{"compound": "amorphous In-Ga-Zn oxide (In:Ga:Zn = 1:1:4)", "system": "Zn atom (neighbours O at 1.85, 1.86 and 2.01 Å; nearest metal Zn at 2.86 Å; 2.15 Å from the defect) at an O vacancy (charge +2; the missing O was bonded to 1 In and 3 Zn; nearest metals Zn at 1.8 Å, Zn at 2.0 Å, Zn at 2.2 Å, In at 2.4 Å and Ga at 3.5 Å)", "method": "r2SCAN ΔSCF", "remark": "not checked against measurements; a learned potential made the glass; without the cell's charged background, about 0.2 eV higher per unit of positive charge", "core-level Zn 2p binding-energy shift (relative to its element's mean in the defect-free film) [eV]": 0.65}
{"compound": "amorphous InGaZnO_x (In/Ga/Zn molar ratio 2/1/3)", "system": "Zn atom (neighbours O at 1.91, 1.93, 1.99 and 2.01 Å; nearest metal Zn at 2.95 Å; 3.49 Å from the defect) at an O vacancy (charge +2; the missing O was bonded to 2 In and 2 Zn; nearest metals Zn at 1.8 Å, In at 2.6 Å, Zn at 2.6 Å, In at 2.7 Å and In at 3.4 Å)", "method": "r2SCAN ΔSCF", "remark": "not checked against measurements; a learned potential made the glass; includes a lasting rearrangement of the glass; without the cell's charged background, about 0.2 eV higher per unit of positive charge", "core-level Zn 2p binding-energy shift (relative to its element's mean in the defect-free film) [eV]": -0.53}
{"compound": "amorphous InGaZnO_x (In/Ga/Zn molar ratio 5/1/6)", "system": "Zn atom (neighbours O at 1.97, 1.99 and 2.03 Å; H at 1.54 Å; nearest metal Zn at 2.97 Å; 1.54 Å from the defect) at an O vacancy with one H 2.6 Å away (charge -1; as H on metal; the missing O was bonded to 2 In and 2 Zn; the metals nearest to the vacant site are In at 1.6 Å, In at 1.9 Å, Zn at 2.6 Å, Zn at 2.7 Å and Zn at 2.9 Å)", "method": "LAK ΔSCF on r2SCAN geometries", "remark": "not checked against measurements; a learned potential made the glass; it may ionize in a larger cell; metals trap two of the electrons, and in HSE06 such forms are almost never as stable as charge +1; without the cell's charged background, about 0.2 eV higher per unit of positive charge", "core-level Zn 2p binding-energy shift (relative to its element's mean in the defect-free film) [eV]": 0.12}
{"compound": "amorphous Ga-Zn mixed oxide with a molar Ga-to-Zn ratio of 1:1", "system": "Zn atom (with a share of the trapped electrons; neighbours O at 1.95, 1.98 and 2.03 Å; nearest metal Zn at 2.48 Å; 2.08 Å from the defect) at an O vacancy (charge 0; the missing O was bonded to 1 Ga and 3 Zn; nearest metals Zn at 1.4 Å, Zn at 1.8 Å, Zn at 2.1 Å, Ga at 2.2 Å and Ga at 3.5 Å)", "method": "r2SCAN ΔSCF", "remark": "not checked against measurements; a learned potential made the glass", "core-level Zn 2p binding-energy shift (relative to its element's mean in the defect-free film) [eV]": -0.06}
{"compound": "amorphous In-Zn mixed oxide with a molar In-to-Zn ratio of 1:2", "system": "Zn atom (neighbours O at 1.94, 1.97 and 1.98 Å; H at 1.66 Å; nearest metal Zn at 2.86 Å; 1.66 Å from the defect) at an O vacancy holding one H (charge -1; as H on metal; the missing O was bonded to 2 In and 2 Zn; nearest metals Zn at 1.9 Å, In at 2.1 Å, Zn at 2.4 Å, In at 2.5 Å and Zn at 2.9 Å)", "method": "r2SCAN ΔSCF", "remark": "not checked against measurements; a learned potential made the glass; it may ionize in a larger cell; metals trap two of the electrons, and in HSE06 such forms are almost never as stable as charge +1; includes a lasting rearrangement of the glass; without the cell's charged background, about 0.2 eV higher per unit of positive charge", "core-level Zn 2p binding-energy shift (relative to its element's mean in the defect-free film) [eV]": 0.27}
{"compound": "amorphous InGaZnO_x (In/Ga/Zn molar ratio 3/1/1)", "system": "Zn atom (neighbours O at 1.93, 2.02 and 2.06 Å; H at 1.63 Å; nearest metal Zn at 3.20 Å; 1.63 Å from the defect) at an O vacancy holding one H (charge -1; as H on metal; the missing O was bonded to 2 In and 2 Zn; nearest metals Zn at 1.7 Å, In at 1.9 Å, Zn at 2.2 Å, In at 2.4 Å and Zn at 3.3 Å)", "method": "r2SCAN ΔSCF", "remark": "not checked against measurements; a learned potential made the glass; it may ionize in a larger cell; metals trap two of the electrons, and in HSE06 such forms are almost never as stable as charge +1; without the cell's charged background, about 0.2 eV higher per unit of positive charge", "core-level Zn 2p binding-energy shift (relative to its element's mean in the defect-free film) [eV]": 0.18}
{"compound": "amorphous Ga-Zn mixed oxide with a molar Ga-to-Zn ratio of 2:1", "system": "Zn atom (neighbours O at 1.85, 1.85 and 1.95 Å; nearest metal Zn at 2.96 Å; 2.29 Å from the defect) at an O vacancy (charge +2; the missing O was bonded to 2 Ga and 1 Zn; nearest metals Ga at 2.3 Å, Zn at 2.3 Å, Ga at 2.4 Å, Ga at 3.1 Å and Ga at 3.4 Å)", "method": "LAK ΔSCF on r2SCAN geometries", "remark": "not checked against measurements; a learned potential made the glass; without the cell's charged background, about 0.2 eV higher per unit of positive charge", "core-level Zn 2p binding-energy shift (relative to its element's mean in the defect-free film) [eV]": 0.23}
{"compound": "amorphous InGaZnO_x (In/Ga/Zn molar ratio 1/1/2)", "system": "Zn atom (neighbours O at 1.92, 1.97, 2.00 and 2.21 Å; nearest metal Zn at 2.91 Å; 2.33 Å from the defect) at interstitial H (charge +1; as a hydroxyl; nearest metals Zn at 2.3 Å, Zn at 2.4 Å, Ga at 2.8 Å, Zn at 3.1 Å and Ga at 3.2 Å)", "method": "HSE06 ΔSCF on r2SCAN geometries", "remark": "not checked against measurements; a learned potential made the glass; without the cell's charged background, about 0.2 eV higher per unit of positive charge", "core-level Zn 2p binding-energy shift (relative to its element's mean in the defect-free film) [eV]": 0.57}
{"compound": "amorphous InGaZnO_x (In/Ga/Zn molar ratio 2/3/1)", "system": "Zn atom (neighbours O at 1.91, 1.95, 2.10, 2.11 and 2.45 Å; nearest metal Ga at 2.93 Å; 3.05 Å from the defect) at interstitial H (charge +1; as a hydroxyl; nearest metals Ga at 2.5 Å, In at 2.7 Å, In at 2.9 Å, Zn at 3.1 Å and Ga at 3.1 Å)", "method": "LAK ΔSCF on r2SCAN geometries", "remark": "not checked against measurements; a learned potential made the glass; without the cell's charged background, about 0.2 eV higher per unit of positive charge", "core-level Zn 2p binding-energy shift (relative to its element's mean in the defect-free film) [eV]": -0.09}
{"compound": "wurtzite gallium(III) nitride", "space_group": "P6_3mc", "system": "Zn(Ga)–Li(i) complex, charge 0, atom: Zn with 4 N at 1.93 to 2.11 Å and 1 Li at 2.24 Å, part of the defect", "method": "PBEsol ΔSCF on r2SCAN geometries", "remark": "such values missed their lab check, which had only other elements", "core-level Zn 2p binding-energy shift (relative to Zn on Ga's site at charge -1) [eV]": 0.77}
{"compound": "amorphous Ga-Zn mixed oxide with a molar Ga-to-Zn ratio of 1:5", "system": "Zn atom (with a share of the trapped electrons; neighbours O at 1.94 and 2.19 Å; nearest metal Zn at 2.51 Å; 3.98 Å from the defect) at interstitial H (charge -1; as a hydroxyl; nearest metals Zn at 2.3 Å, Zn at 2.5 Å, Zn at 2.8 Å, Zn at 3.0 Å and Zn at 3.4 Å)", "method": "HSE06 ΔSCF on r2SCAN geometries", "remark": "not checked against measurements; a learned potential made the glass; metals trap two of the electrons, and in HSE06 such forms are almost never as stable as charge +1; includes a lasting rearrangement of the glass; without the cell's charged background, about 0.2 eV higher per unit of positive charge", "core-level Zn 2p binding-energy shift (relative to its element's mean in the defect-free film) [eV]": 0.20}
{"compound": "low-density amorphous InGaZnO4 (5.53 g/cm³)", "system": "nearest metal to an H on metal at an O vacancy holding one H (charge -1; with two electrons trapped on metals)", "method": "LAK ΔSCF on r2SCAN geometries", "remark": "not checked against measurements; a learned potential made the glass; without the cell's charged background, about 0.2 eV higher per unit of positive charge; most sites may ionize in a larger cell; some sites include a lasting rearrangement of the glass; most sites are probably less stable than at charge +1", "core-level Zn 2p binding-energy shift (relative to its element's mean in the defect-free film, mean over 8 sites where that is Zn) [eV]": 0.14, "core-level Zn 2p binding-energy shift (relative to its element's mean in the defect-free film, lowest of 8 sites where that is Zn) [eV]": -0.33, "core-level Zn 2p binding-energy shift (relative to its element's mean in the defect-free film, highest of 8 sites where that is Zn) [eV]": 0.44}
{"compound": "amorphous In-Zn mixed oxide with a molar In-to-Zn ratio of 1:3", "system": "nearest metal to an H on metal at interstitial H (charge -1)", "method": "r2SCAN ΔSCF", "remark": "not checked against measurements; a learned potential made the glass; without the cell's charged background, about 0.2 eV higher per unit of positive charge; some sites may ionize in a larger cell; some sites aren't minima in HSE06; some sites include a lasting rearrangement of the glass; most sites probably have a lower form", "core-level Zn 2p binding-energy shift (relative to its element's mean in the defect-free film, mean over 26 sites where that is Zn) [eV]": 0.09, "core-level Zn 2p binding-energy shift (relative to its element's mean in the defect-free film, lowest of 26 sites where that is Zn) [eV]": -0.73, "core-level Zn 2p binding-energy shift (relative to its element's mean in the defect-free film, highest of 26 sites where that is Zn) [eV]": 0.36, "core-level Zn 2p binding-energy shift (relative to its element's mean in the defect-free film, mean over the 20 sites where it's bonded to 3 O and 1 H) [eV]": 0.17, "core-level Zn 2p binding-energy shift (relative to its element's mean in the defect-free film, mean over the 5 sites where it's bonded to 4 O and 1 H) [eV]": -0.18}
{"compound": "amorphous Ga-Zn mixed oxide with a molar Ga-to-Zn ratio of 1:2", "system": "Zn atom (neighbours O at 1.90, 1.95, 2.01 and 2.11 Å; nearest metal Zn at 3.18 Å; 3.47 Å from the defect) at interstitial H (charge +1; as a hydroxyl; nearest metals Ga at 2.5 Å, Zn at 2.5 Å, Zn at 2.8 Å, Ga at 3.0 Å and Zn at 3.3 Å)", "method": "LAK ΔSCF on r2SCAN geometries", "remark": "not checked against measurements; a learned potential made the glass; includes a lasting rearrangement of the glass; without the cell's charged background, about 0.2 eV higher per unit of positive charge", "core-level Zn 2p binding-energy shift (relative to its element's mean in the defect-free film) [eV]": -0.16}
{"compound": "amorphous InGaZnO_x (In/Ga/Zn molar ratio 1/2/1)", "system": "Zn atom (with a share of the trapped electrons; neighbours O at 1.97, 2.02 and 2.22 Å; nearest metal Ga at 2.44 Å; 2.02 Å from the defect) at an O vacancy with one H 2.4 Å away (charge -1; as H on metal; the missing O was bonded to 3 Ga; the metals nearest to the vacant site are Ga at 1.4 Å, Zn at 2.0 Å, Ga at 2.3 Å, Zn at 3.0 Å and Ga at 3.2 Å)", "method": "LAK ΔSCF on r2SCAN geometries", "remark": "not checked against measurements; a learned potential made the glass; metals trap two of the electrons, and in HSE06 such forms are almost never as stable as charge +1; without the cell's charged background, about 0.2 eV higher per unit of positive charge", "core-level Zn 2p binding-energy shift (relative to its element's mean in the defect-free film) [eV]": 0.08}
{"compound": "amorphous In-Ga-Zn oxide (In:Ga:Zn = 3:2:1)", "system": "Zn atom (with a share of the trapped electrons; neighbours O at 1.91, 1.97 and 2.06 Å; nearest metal Ga at 2.52 Å; 2.91 Å from the defect) at interstitial H (charge -1; as a hydroxyl; nearest metals Ga at 2.4 Å, In at 2.8 Å, Zn at 2.9 Å, Zn at 3.0 Å and Ga at 3.6 Å)", "method": "r2SCAN ΔSCF", "remark": "not checked against measurements; a learned potential made the glass; it may ionize in a larger cell; metals trap two of the electrons, and in HSE06 such forms are almost never as stable as charge +1; includes a lasting rearrangement of the glass; without the cell's charged background, about 0.2 eV higher per unit of positive charge", "core-level Zn 2p binding-energy shift (relative to its element's mean in the defect-free film) [eV]": -0.31}
{"compound": "amorphous In-Zn oxide (In:Zn = 2:1)", "system": "Zn atom (with a share of the trapped electrons; neighbours O at 1.94, 2.05 and 2.08 Å; nearest metal Zn at 2.41 Å; 1.74 Å from the defect) at an O vacancy with one H 3.7 Å away (charge -1; as H on metal; the missing O was bonded to 1 In and 2 Zn; the metals nearest to the vacant site are Zn at 1.7 Å, In at 1.8 Å, Zn at 1.8 Å, Zn at 3.0 Å and In at 3.4 Å)", "method": "LAK ΔSCF on r2SCAN geometries", "remark": "not checked against measurements; a learned potential made the glass; it may ionize in a larger cell; metals trap two of the electrons, and in HSE06 such forms are almost never as stable as charge +1; without the cell's charged background, about 0.2 eV higher per unit of positive charge", "core-level Zn 2p binding-energy shift (relative to its element's mean in the defect-free film) [eV]": -0.25}
{"compound": "amorphous In-Ga-Zn oxide (In:Ga:Zn = 1:3:6)", "system": "Zn atom (neighbours O at 1.95, 1.98 and 2.12 Å; H at 1.57 Å; nearest metal Zn at 2.58 Å; 1.57 Å from the defect) at interstitial H (charge -1; as H on metal; nearest metals Zn at 1.6 Å, Zn at 1.8 Å, Zn at 2.6 Å, Ga at 2.9 Å and Ga at 3.4 Å)", "method": "LAK ΔSCF on r2SCAN geometries", "remark": "not checked against measurements; a learned potential made the glass; usually not the lowest form at this charge; includes a lasting rearrangement of the glass; without the cell's charged background, about 0.2 eV higher per unit of positive charge", "core-level Zn 2p binding-energy shift (relative to its element's mean in the defect-free film) [eV]": 0.30}
{"compound": "non-crystalline Al2O3 layer over a non-crystalline In3GaZn2O8 underlayer", "system": "Zn atom (bonded to 4 O at 1.92 to 2.20 Å; 2.9 Å from the defect's centre; 1.8 Å into the amorphous In3GaZn2O8 from the interface) at an In vacancy with added H (charge 0; 1.7 Å into the amorphous In3GaZn2O8 from the interface) in a stack", "method": "r2SCAN ΔSCF on HSE06 geometries", "remark": "atoms' shifts narrowly missed their lab check; one small model of the interface", "core-level Zn 2p binding-energy shift (relative to the mean line inside the amorphous In3GaZn2O8 without the defect) [eV]": 0.18}
{"compound": "amorphous InGaZnO_x (In/Ga/Zn molar ratio 2/1/2)", "system": "metal atom (of those within 4 Å) whose 1s level changes most at interstitial H (charge +1)", "method": "HSE06 ΔSCF on r2SCAN geometries", "remark": "not checked against measurements; a learned potential made the glass; without the cell's charged background, about 0.2 eV higher per unit of positive charge; some sites aren't minima in HSE06; some sites include a lasting rearrangement of the glass", "core-level Zn 2p binding-energy shift (relative to its element's mean in the defect-free film, mean over 14 sites where that is Zn) [eV]": 0.05, "core-level Zn 2p binding-energy shift (relative to its element's mean in the defect-free film, lowest of 14 sites where that is Zn) [eV]": -0.72, "core-level Zn 2p binding-energy shift (relative to its element's mean in the defect-free film, highest of 14 sites where that is Zn) [eV]": 0.64}
{"compound": "a-SiO2-coated a-InGaZnO4 (model structure 2)", "system": "Zn atom (bonded to 4 O at 1.84 to 2.14 Å; 3.5 Å from the defect's centre; 1.6 Å into the amorphous InGaZnO4 from the interface) at an O vacancy with added H (charge +1; 0.1 Å into the amorphous SiO2 from the interface) in a stack", "method": "HSE06 ΔSCF", "remark": "atoms' shifts narrowly missed their lab check; one small model of the interface; includes a wider rearrangement of the stack", "core-level Zn 2p binding-energy shift (relative to the same atom without the defect) [eV]": 0.46}
{"compound": "non-crystalline Al2O3 layer over a non-crystalline InGaZnO4 underlayer", "system": "Zn atom (bonded to 4 O at 1.94 to 2.05 Å; 2.9 Å from the defect's centre; 0.3 Å into the amorphous InGaZnO4 from the interface) at C on O's site with added H (charge +7; 2.8 Å into the amorphous InGaZnO4 from the interface) in a stack", "method": "HSE06 ΔSCF", "remark": "atoms' shifts narrowly missed their lab check; one small model of the interface; includes a wider rearrangement of the stack; an unsure alignment; atoms move off their sites", "core-level Zn 2p binding-energy shift (relative to the mean line inside the amorphous InGaZnO4 without the defect) [eV]": 2.07}
{"compound": "amorphous In-Zn mixed oxide with a molar In-to-Zn ratio of 1:5", "system": "Zn atom (neighbours O at 1.81, 1.90 and 1.94 Å; nearest metal Zn at 2.70 Å; 2.26 Å from the defect) at interstitial H (charge +1; as a hydroxyl; nearest metals Zn at 2.3 Å, Zn at 2.4 Å, Zn at 2.6 Å, Zn at 2.7 Å and Zn at 2.8 Å)", "method": "LAK ΔSCF on r2SCAN geometries", "remark": "not checked against measurements; a learned potential made the glass; includes a lasting rearrangement of the glass; without the cell's charged background, about 0.2 eV higher per unit of positive charge", "core-level Zn 2p binding-energy shift (relative to its element's mean in the defect-free film) [eV]": 0.39}
{"compound": "amorphous Ga-Zn oxide (Ga:Zn = 5:1)", "system": "Zn atom (neighbours O at 1.87, 1.98, 2.00 and 2.47 Å; nearest metal Zn at 2.87 Å; 3.32 Å from the defect) at an O vacancy (charge +2; the missing O was bonded to 3 Ga; nearest metals Ga at 2.3 Å, Ga at 2.3 Å, Ga at 2.9 Å, Ga at 3.0 Å and Zn at 3.3 Å)", "method": "LAK ΔSCF on r2SCAN geometries", "remark": "not checked against measurements; a learned potential made the glass; includes a lasting rearrangement of the glass; without the cell's charged background, about 0.2 eV higher per unit of positive charge", "core-level Zn 2p binding-energy shift (relative to its element's mean in the defect-free film) [eV]": 0.58}
{"compound": "amorphous In-Ga-Zn oxide (In:Ga:Zn = 1:4:1)", "system": "Zn atom (with a share of the trapped electrons; neighbours O at 1.89, 1.96 and 2.49 Å; nearest metal Ga at 2.40 Å; 1.46 Å from the defect) at an O vacancy (charge 0; the missing O was bonded to 1 Ga and 2 Zn; nearest metals Zn at 1.5 Å, Ga at 1.7 Å, Zn at 1.9 Å, Ga at 3.2 Å and In at 3.6 Å)", "method": "r2SCAN ΔSCF", "remark": "not checked against measurements; a learned potential made the glass; includes a lasting rearrangement of the glass", "core-level Zn 2p binding-energy shift (relative to its element's mean in the defect-free film) [eV]": 0.50}
{"compound": "amorphous In-Ga-Zn oxide (In:Ga:Zn = 5:1:3)", "system": "Zn atom (neighbours O at 1.99, 2.03, 2.04 and 2.21 Å; H at 1.66 Å; nearest metal In at 2.99 Å; 1.66 Å from the defect) at an O vacancy holding one H (charge -1; as H on metal; the missing O was bonded to 3 In and 1 Zn; nearest metals In at 1.6 Å, In at 2.0 Å, Zn at 2.1 Å, In at 2.7 Å and In at 3.4 Å)", "method": "HSE06 ΔSCF on r2SCAN geometries", "remark": "not checked against measurements; a learned potential made the glass; it may ionize in a larger cell; metals trap two of the electrons, and in HSE06 such forms are almost never as stable as charge +1; without the cell's charged background, about 0.2 eV higher per unit of positive charge", "core-level Zn 2p binding-energy shift (relative to its element's mean in the defect-free film) [eV]": -0.31}
{"compound": "amorphous HfO2 on amorphous In3GaZn2O8", "system": "Zn atom (bonded to 4 O at 1.90 to 2.12 Å; 4.0 Å from the defect's centre; 2.1 Å into the amorphous In3GaZn2O8 from the interface) at an O vacancy with added 2 H (charge +4; 0.7 Å into the amorphous HfO2 from the interface) in a stack", "method": "PBEsol ΔSCF on HSE06 geometries", "remark": "atoms' shifts narrowly missed their lab check; one small model of the interface; includes a wider rearrangement of the stack; the passivant doesn't stay bonded at the defect", "core-level Zn 2p binding-energy shift (relative to the mean line inside the amorphous In3GaZn2O8 without the defect) [eV]": 0.51, "initial-state part of the Zn 2p shift (relative to the mean line inside the amorphous In3GaZn2O8 without the defect) [eV]": 0.54, "final-state (screening) part of the Zn 2p shift (relative to the mean line inside the amorphous In3GaZn2O8 without the defect) [eV]": -0.03}
{"compound": "zinc-blende gallium(III) arsenide", "system": "Si(Ga)–Zn(Ga) complex, charge 0, atom: Zn with 4 As at 2.43 to 2.48 Å, part of the defect", "method": "HSE06 ΔSCF on r2SCAN geometries", "remark": "such values missed their lab check, which had only other elements; one k-point can split like atoms by about 0.3 eV", "core-level Zn 2p binding-energy shift (relative to Zn on Ga's site at charge -1) [eV]": 0.30}
{"compound": "amorphous Al2O3 on amorphous InGaZn4O7", "system": "Zn atom (bonded to 3 O at 1.97 to 2.11 Å and 1 N at 2.05 Å; bonded to the added N; 0.4 Å into the amorphous InGaZn4O7 from the interface) at an O vacancy with 2 N in place of 2 O beside it (charge +3; spin moment 1 μB; 0.8 Å into the amorphous Al2O3 from the interface) in a stack", "method": "HSE06 ΔSCF", "remark": "atoms' shifts narrowly missed their lab check; one small model of the interface; the mean of any spin-split line; includes a wider rearrangement of the stack; atoms move off their sites", "core-level Zn 2p binding-energy shift (relative to the same atom without the defect) [eV]": 0.86}
{"compound": "zinc-blende ZnSe", "space_group": "F-43m", "system": "N on Se's site next to a vacancy of Se, charge -1, atom: Zn with 1 N at 1.91 Å and 2 Se at 2.46 Å, 1.9 Å from the defect", "method": "r2SCAN ΔSCF", "remark": "such values missed their lab check, which had only other elements", "core-level Zn 2p binding-energy shift (relative to the perfect crystal) [eV]": -0.18, "initial-state part of the Zn 2p shift (relative to the perfect crystal) [eV]": -0.24, "final-state (screening) part of the Zn 2p shift (relative to the perfect crystal) [eV]": 0.06}
{"compound": "amorphous InGaZnO_x (In/Ga/Zn molar ratio 10/1/1)", "system": "Zn atom (neighbours O at 2.01, 2.02, 2.03, 2.08 and 2.44 Å; nearest metal Zn at 2.79 Å), no defects, quench #6", "method": "r2SCAN ΔSCF", "remark": "not checked against measurements; a learned potential made the glass", "core-level Zn 2p binding-energy shift (relative to its element's mean in the defect-free film) [eV]": 0.04}
{"compound": "zinc-blende ZnS", "system": "Ge(Zn) defect, charge 0, atom: Zn with 4 S at 2.32 to 2.33 Å, 3.9 Å from the defect", "method": "HSE06 ΔSCF on r2SCAN geometries", "remark": "such values missed their lab check, which had only other elements", "core-level Zn 2p binding-energy shift (relative to the perfect crystal) [eV]": -0.01}